First-principles data

| Crystal | Symmetry | System | Method | Remark | Result |
|---|---|---|---|---|---|
| diamond cubic silicon | - | pair made of selenium at a substitutional site and a fluorine interstitial, lowest formation energy configuration for each q | DFT (r2SCAN) | - | lowest eigenvalue of the elastic dipole tensor in charge state 0 (positive for lattice expansion) 2.9 eV; P2 (q = 0), elastic dipole tensor eigenvalue with P1 ≤ P2 ≤ P3 (positive for expansion) 5.1 eV; P1 in the 0 charge state (elastic dipole principal values ordered P1 ≥ P2 ≥ P3, positive for dilatation of the crystal) 19.2 eV |
| cassiterite (tin dioxide) | - | pair made of nitrogen substituting for oxygen and zinc substituting for tin, charge +2, spin 1/2, about C1 symmetry, nucleus: Sn with 6 O at 2.03 to 2.30 Å, 3.34 Å from the atom with the most spin | r²SCAN on HSE06 geometries | - | integrated spin magnetization in the atom's Voronoi volume 0.002 electrons |
| amorphous Al2O3 on amorphous In3GaZn2O8 | - | O atom (bonded to 3 Al at 1.77 to 1.87 Å; 2.5 Å from the defect's centre; 2.7 Å into the amorphous Al2O3 from the interface) at an O vacancy (charge 0; 3.3 Å into the amorphous Al2O3 from the interface) in a stack | r²SCAN ΔSCF on HSE06 geometries | atoms' shifts narrowly missed their lab check; one small model of the interface | O 1s binding energy shift relative to the average inside the defect-free amorphous Al2O3 0.09 eV |
| bare bixbyite In2O3(111) | - | recoil ejection of In from the surface, kick 25° from the outward normal at a random open azimuth to the In atom with 5 In-O bonds to the surface, 0.87 Å below the highest atom, 1.78 nm² cell at 0 K | HSE06 on r²SCAN geometries | not checked against measurements | unrelaxed binding energy of In (cost of removal as a neutral atom, all atoms fixed) 11.83 eV |
| zincite (zinc oxide) | - | pair made of copper substituting for zinc and magnesium substituting for zinc, charge 0, spin 1/2, about C1 symmetry, nucleus: Cu with 4 O at 1.89 to 2.04 Å, part of the defect and with the most spin | hybrid DFT (HSE06) | not checked against measurements | nuclear quadrupole coupling constant e²qQ/h of ⁶³Cu -148 MHz; ηQ 0.62 |
| otherwise clean GaAs(001) c(4×4)α | - | reaction C2H5* + H* → C2H6(g) (recombinative desorption) at the two atoms of one dimer (Ga-C2H5 and As-H), central member of a block of dimers, supercell area 1.28 nm² | RPBE//r²SCAN+rVV10 | r2SCAN+rVV10 missed its lab check on barriers; the surface rearranged as it relaxed | barrier height 1.39 eV; reverse activation barrier measured from the adsorbed final state 2.00 eV |
| solid C6H14S2Te (SMILES CC(C)S[Te]SC(C)C) | - | P-1 phase, molecular solid, 2 formula units in each primitive cell | r²SCAN+rVV10//rev-vdW-DF2 | the same calculation in rev-vdW-DF2 missed its lab check on differences between like compounds; melting and decomposition are ignored | log10 of the 25 °C saturation vapor pressure in Pa -0.7; log10 of the 75 °C saturation vapor pressure in Pa 1.7; log10 of the 125 °C saturation vapor pressure in Pa 3.5; log10 of the 175 °C saturation vapor pressure in Pa 4.9; subl. temp. (VP = 1 mmHg) 359 K |
| alpha-tellurium dioxide | No. 92 | cadmium substituting for tellurium | DFT (r2SCAN) | this charge state isn't settled | nearest-neighbour Cd–O distance, charge state 0 2.17 Å; magnitude of the Cd displacement from its lattice site for defect charge 0 0.13 Å; nearest-neighbour Cd–O distance, charge state -2 2.19 Å; magnitude of the Cd displacement from its lattice site for defect charge -2 0.02 Å |
| bond-breaking step RhCl3* → RhCl2* + Cl* on silicon-precovered rhodium (111), 9.9 Si nm⁻² | - | surface cell area 1.01 nm² | harmonic transition-state theory on RPBE//rev-vdW-DF2 | may be too fast, as any rise to the separated fragments isn't counted | log10 of the reaction probability per gas-surface collision at 300 °C 0.0 |
| zinc blende ZnSe | No. 216 | scandium substituting for zinc, dopant-favourable growth limit, (Δμ_Sc, Δμ_Zn) = (-2.38, 0) eV with respect to the elements | r²SCAN with HSE06 band edges + a polaron self-interaction correction | not checked against measurements | formation energy at the VBM for charge state 0 1.71 eV |
| zinc blende SiGe | - | cobalt substituting for silicon, an ordered alloy, charge -1, spin 1, about Cs symmetry, nucleus: Ge with 1 Co at 2.36 Å and 3 Si at 2.39 to 2.40 Å, 2.36 Å from the atom with the most spin | hybrid DFT (HSE06) | - | integrated spin magnetization in the atom's Voronoi volume 0.037 electrons; site-projected net spin of s character (PAW sphere) 0.005 electrons; local p-channel spin population (PAW-sphere projection) -0.002 electrons; integrated d spin density inside the atomic PAW sphere 0.002 electrons |
| defect complex of C_O and H near the interface of amorphous HfO2 on amorphous InGaZnO4 | - | within non-crystalline InGaZnO4, 1.0 Å from interface no. 2 | hybrid DFT (HSE06) | one site in one model | integrated spin density in charge state +3 0.00 μ_B |
| aqueous cleavage of the Si-C bond of SiH-CH2 at a corner of the cage Si4(CH2)6, whose other corners bear H (a cluster model of SiC) by HF | - | 3 extra explicit H2O, [etchant] = 1 M, direct route, no adduct | ωB97M-V/SMD//B3LYP-D4 | this method missed its lab check | electronic part (gas phase) of the Gibbs activation barrier at 25 °C 234.0 kJ/mol; contribution of implicit solvation to the free energy of activation at 25 °C -87.5 kJ/mol; ΔZPE‡ at 25 °C -2.3 kJ/mol; ΔH‡_thermal (25 °C, excl. ZPE) 8.7 kJ/mol; entropic component of the activation free energy (−TΔS, 25 °C) 30.8 kJ/mol |
| amorphous oxide with a metal composition of In:Ga:Zn = 1:3:6 | - | Ga atom (bonded to 4 O; 3.51 Å from the defect) at an O vacancy holding one H (charge +1; as H on metal; the missing O was bonded to 1 In, 1 Ga and 2 Zn; nearest metals Zn at 1.9 Å, Zn at 2.0 Å, Ga at 2.4 Å, In at 2.4 Å and Zn at 2.9 Å) | HSE06 on r²SCAN geometries | such values missed their lab check; a learned potential made the glass; the sign means little, as η is near 1 | ⁷¹Ga QCC (C_Q) -11.2 MHz |
| h-BN | P63/mmc | B on N's site next to Si on B's site, at the measured lattice, charge 0, spin 1/2, about Cs symmetry, nucleus: N with 3 B at 1.43 to 1.46 Å, 2.54 Å from the atom with the most spin, mean of 2 alike | hybrid DFT (HSE06) | the sign means little, as η is near 1 | e²Qq/h (¹⁴N) 0.56 MHz; ηQ 0.98 |
| bare monoclinic WO3(001) | - | ordered monolayer of the thiol C11H25NS (R-SH → RS* + H*, R = 11-aminoundecyl, H* on a surface anion), 3.69 molecules per nm², 2 per cell | rev-vdW-DF2 | protons moved, so the layer isn't quite the equation's product | number of gauche defects in the tails 0 per cell; average number of bonds formed with the substrate 1 per molecule; mean bond length between adsorbate S and surface W 2.88 Å |
| monoclinic hafnium oxide | - | pair made of nitrogen substituting for oxygen and titanium substituting for hafnium, charge 0, spin 1/2, on the O site with 3 Hf at a mean 2.08 Å, about C1 symmetry, nucleus: Ti with 6 O at 1.87 to 2.29 Å and 1 N at 1.95 Å, part of the defect, 1.95 Å from the atom with the most spin | PBEsol on HSE06 geometries | this charge is never the stable one | integrated spin magnetization in the atom's Voronoi volume -0.021 electrons |
| amorphous oxide with a metal composition of In:Ga:Zn = 4:1:1 | - | In atom (with a share of the trapped electrons; neighbours O at 2.10, 2.17, 2.24 and 2.29 Å; nearest metal In at 2.92 Å; 1.67 Å from the defect) at an O vacancy with one H 4.1 Å away (charge -1; as H on metal; the missing O was bonded to 3 In and 1 Ga; the metals nearest to the vacant site are In at 1.6 Å, In at 1.7 Å, In at 2.5 Å, In at 3.3 Å and In at 3.4 Å) | DFT (r2SCAN) | not checked against measurements; a learned potential made the glass; it may ionize in a larger cell; metals trap two of the electrons, and in HSE06 such forms are almost never as stable as charge +1; without the cell's charged background, about 0.2 eV higher per unit of positive charge; with the core hole its sign may differ | initial-state In 1s binding energy relative to the average for indium in the defect-free film 0.08 eV; defect-induced initial-state shift in the In 1s binding energy of the same atom 0.31 eV |
| amorphous Ga-Zn oxide (Ga:Zn = 1:2) | - | O atom (bonded to 1 Ga and 3 Zn; 3.84 Å from the defect) at interstitial H (charge +1; as a hydroxyl; nearest metals Ga at 2.2 Å, Ga at 2.4 Å, Zn at 2.5 Å, Zn at 2.7 Å and Zn at 2.9 Å) | LAK on r²SCAN geometries | such values missed their lab check; a learned potential made the glass | ¹⁷O quadrupole coupling C_Q (eQV_zz/h) -1.97 MHz |
| rutile (titanium dioxide) | - | manganese substituting for titanium, charge -1, spin 2, about D2h symmetry, nucleus: Ti with 6 O at 1.89 to 2.00 Å, 2.9 Å from the atom with the most spin, mean of 2 alike | DD-PBE0 on HSE06 geometries | not checked against measurements | nuclear quadrupole coupling constant CQ of ⁴⁷Ti -20.9 MHz |
| aqueous [Ga(C4H13N3)(H2O)3]³⁺ | - | octahedral, singlet, ligand bound by 3 amine N; ligand, in any protonation state: diethylenetriamine | B3LYP-D4/C-PCM with no outer waters | - | O–H distance for the bond involving the most positive hydrogen atom 0.974 Å; zero-point vibrational energy 706.3 kJ/mol; coordination number of gallium 6 |
| cubic calcium fluoride | - | Si_{i} diffusion, path: the lowest for long-range travel, charge 0 | DFT (r2SCAN) | a rival form or path lies close; not checked against measurements | diffusion barrier at -1.5% volume change under isotropic (hydrostatic) strain 0.369 eV; diffusion barrier at +1.5% volume change under isotropic (hydrostatic) strain 0.361 eV; minimum hopping barrier among orientations at ε_biaxial = -2% in the (001) plane 0.272 eV; minimum hopping barrier among orientations at ε_biaxial = +2% in the (001) plane 0.232 eV; migration energy at -1% strain under uniaxial stress along [110], most favorable orientation 0.330 eV; migration energy at +1% strain under uniaxial stress along [110], most favorable orientation 0.299 eV |
| isolated Mn adatom on H-covered Ru(0001) (1 ML H, fcc sites) | - | prior to any reaction with the substrate | DFT-PBEsol | the same calculation in r2SCAN+rVV10 missed its lab check; rests on an intact structure that is metastable against reacting with the surface | Eb = E_slab + E_atom − E_slab+atom 3.02 eV |
| interstitial H near the a-ZrO2/a-Al2O3 interface | - | site in a-Al2O3 at 1.4 Å from interface no. 2, bound to 1 O in the +1 state and to 1 Zr in the -1 state, Fermi energy at the a-ZrO2 valence band edge, vs. H2 molecules | DFT (r2SCAN) | one site in one model; not checked against measurements | formation energy (q = -1) 3.98 eV |
| hydroxylated α-Al2O3(1-102) surface, 4.1 terminal OH groups and 4.1 bridging OH groups per nm² | - | ordered monolayer of the aminosilane C10H17NSi (O-H* + R-SiMe2(NMe2) → O-SiMe2R* + HNMe2, R = phenyl) | BEEF-vdW on rev-vdW-DF2 geometries | this kind of calculation missed its lab check | preferred areal density based on per-molecule energy (2.05 versus 2.74) 2.05 molecules/nm² |
| decomposition of Si3H8* into SiH3SiH2SiH2* and H* over Si-terminated C54 TiSi2(111) with CH3CH(CH3)O preadsorbed at 4.4 × 10¹⁴ cm⁻² | - | A = 1.36 nm² | harmonic transition-state theory on RPBE//rev-vdW-DF2 | the surface itself rearranges; the layer rearranges into a lower form than its reference; an adsorbed state may be short-lived; it may split as it lands; the layer has a lower arrangement that the search missed; the saddle has no imaginary mode on a rigid slab; counts from the reactant's rearranged layer; the top may be too high, as its layer is in a higher form than the reactant's; the search may have missed a lower arrangement of the layer; the barrier may be too low, as DFT didn't follow the whole path; the reactant is unbound in this method, so this means little | 200 °C forward rate constant, log10(k/s⁻¹) -25.9; 300 °C forward rate constant, log10(k/s⁻¹) -19.9; 400 °C forward rate constant, log10(k/s⁻¹) -15.6 |
| atomic Cl adsorbed on Al/Co-terminated CoAl(110) precovered with 14.3 Al per nm² | - | A = 0.91 nm² | optB88-vdW//rev-vdW-DF2 | the same calculation in rev-vdW-DF2 missed its lab check on clean surfaces | adsorption energy, with more negative values meaning stronger binding -4.24 eV; adsorption energy difference from the bare surface (positive if weaker) -0.49 eV |
| amorphous oxide with a metal composition of In:Ga:Zn = 10:1:1 | - | O atom (bonded to 2 In, 1 Ga and 1 Zn; 3.33 Å from the defect) at an O vacancy holding two H (charge +2; as one H on metal and a hydroxyl; the missing O was bonded to 3 In and 1 Ga; nearest metals Ga at 1.8 Å, In at 2.2 Å, In at 2.5 Å, In at 2.8 Å and In at 3.6 Å) | HSE06 on r²SCAN geometries | such values missed their lab check; a learned potential made the glass; includes a lasting rearrangement of the glass | ¹⁷O quadrupole coupling C_Q (eQV_zz/h) 2.26 MHz |
| amorphous gallium zinc oxide with an atomic Ga:Zn ratio of 5:1 | - | Ga atom (bonded to 5 O; 3.54 Å from the defect) at an O vacancy holding two H (charge 0; as two H on metals; the missing O was bonded to 3 Ga; nearest metals Ga at 1.8 Å, Ga at 2.1 Å, Ga at 2.2 Å, Ga at 3.1 Å and Zn at 3.4 Å) | HSE06 on r²SCAN geometries | such values missed their lab check; a learned potential made the glass | ⁷¹Ga QCC (C_Q) 10.8 MHz |
| hexagonal tantalum disilicide | No. 180 | isolated 1.31 nm thick (0001) slab, thickness of 6 atomic planes | PBEsol on rescaled r²SCAN geometries | - | electronic density of states at the Fermi energy, N(EF) 0.700 states/(eV atom) |
| the product complex of the gas-phase ligand exchange TaH3I2 + AlH3 → TaH4I + AlH2I | - | singlet | r²SCAN-D4//ωB97X-D3(BJ) | not checked against measurements | relative enthalpy ΔH at 298 K (isolated reactants taken as zero) -153.4 kJ/mol |
| hexagonal molybdenum monocarbide | No. 187 | Cd_{i} diffusion | RPBE on r²SCAN geometries | not checked against measurements | activation energy for migration within the (001) plane 1.70 eV; Em (3D), upper bound 3.45 eV; formation energy of the highest transition state for Cd migration, referenced to bulk Cd 13.72 eV; true interstitial energy above the ground-state configuration on a host lattice site 1.58 eV; migration barrier for purely interstitial diffusion, without occupying a host lattice site 3.09 eV |